H₃ScTe₃Y₂ (space group P-62m) / GW (G₀W₀@r2SCAN) / calculated band gap 2.2 eV
Li₂O₃Si (space group Cmc2₁) / r2SCAN0 / calculated band gap 8.5 eV
BrF₃Pb₂ (space group P31m) / DFT (PBE) / calculated band gap 4.0 eV
Br₆InNa₂Sc (space group C2/m) / HSE06 hybrid DFT / calculated band gap 2.2 eV
Li₂O₅Si₂ (space group C222₁) / r2SCAN meta-GGA / calculated band gap 5.3 eV
BeCN₂ (space group I-4m2) / r2SCAN meta-GGA / calculated band gap 4.1 eV
LuBiO3 (space group R3c) / DD-r2SCANH with spin-orbit coupling / calculated band gap 4.3 eV
BaNpO₃ (space group Pnma) / DFT (PBE) / calculated band gap 0.0 eV
C₇Cs₂N₁₀ (space group P1) / HSE06 hybrid DFT / calculated band gap 3.4 eV
CoO₆Pa₂ (space group C2/c) / r2SCAN+U / calculated band gap 3.0 eV
LaTi3Bi4 (space group Fmmm) / DFT (PBE) / calculated band gap 0.0 eV
BFO (space group Pca2₁) / evGW0 / calculated band gap 13.6 eV
CoO₆SrTe (space group P312) / r2SCAN+U / calculated band gap 1.9 eV
GeHfMo (space group Pnma), no spin / r2SCAN meta-GGA / calculated band gap 0.0 eV
NaO₆OsRb₂ (space group Fmm2) / r2SCANh / calculated band gap 2.4 eV
As₂K₂Pt (space group Cmcm) / HSEsol / calculated band gap 0.9 eV
Ge₂Hf₄Te₃ (space group P6₃/mmc) / r2SCAN+rVV10 / calculated band gap 0.0 eV
BaGa₂Se₆Sn (space group P1) / HSE06 hybrid DFT / calculated band gap 2.5 eV [measured: BaGa2Se6Sn (trigonal, R3): band gap 1.95 eV]
TlBiO2 (space group Pmc21) / HSE06 hybrid DFT / calculated band gap 2.6 eV
LiN₂V (space group P4/nmm) / r2SCAN meta-GGA / calculated band gap 0.0 eV
claudetite (As₂O₃) (space group P2₁/c) / HSE06+D3 / calculated band gap 5.0 eV [measured: band gap 4.0 eV (monoclinic)]
Be₃Bi₂Ni₅ (space group P4/nmm) / r2SCAN+rVV10 / calculated band gap 0.0 eV
Ba₂F₂Fe₂OSe₂ (space group I4/mmm) / HSE06 hybrid DFT / calculated band gap 3.0 eV
NaLi2F6 (space group C2/m) / HSE06 hybrid DFT / calculated band gap 3.4 eV